First-principles data

Compound & System & Method & Remark & d$_{min}$(Ni–X), X = any neighbouring atom [Å] \\
\hline
Ni_i in amorphous Al$_2$O$_3$ & in the -1 charge state, mean over the most stable site of each cell & r2SCAN meta-GGA & this method missed its lab check; a learned potential made the glass & 2.00 \\